Calculated properties

| crystal | space group | system | functional | Ga–F nearest-neighbour bond length for charge -3 [Å] | displacement of Ga from the lattice site in charge state -3 [Å] |
|---|---|---|---|---|---|
| CaF2 | Fm-3m | Ga on Ca's site | HSE | 2.42 | 0.81 |